single platinum adatom on silver (111) subjected to 3% in-plane biaxial compression | r2SCAN+rVV10 (remark: this method missed its lab check on metal adatoms) | adsorption energy from the free atom (negative if bound) -3.968 eV
one adsorbed Hf atom on an Ir(100) substrate | r2SCAN+rVV10 (remark: this method missed its lab check on metal adatoms) | adsorption energy from the free atom (negative if bound) -9.186 eV
one adsorbed Sb atom on an Al(110) substrate | GGA-PBEsol (remark: not checked against measurements) | adsorption energy from the free atom (negative if bound) -4.060 eV
one adsorbed Pb atom on an Cu(110) substrate | GGA-PBEsol (remark: the same calculation in r2SCAN+rVV10 missed its lab check on metal adatoms) | adsorption energy from the free atom (negative if bound) -4.146 eV